First-principles data

Calculations on melt-quenched amorphous In0.7Ga0.3O1.5 with r2SCAN+rVV10 (remark: a learned potential made the glass) yield a cv (harmonic, 100 K) of 0.174 kJ/(kg K), a cv (harmonic, 150 K) of 0.253 kJ/(kg K), a cv (harmonic, 200 K) of 0.313 kJ/(kg K), a cv (harmonic, 250 K) of 0.357 kJ/(kg K), a cv (harmonic, 300 K) of 0.388 kJ/(kg K) and a cv (harmonic, 400 K) of 0.428 kJ/(kg K).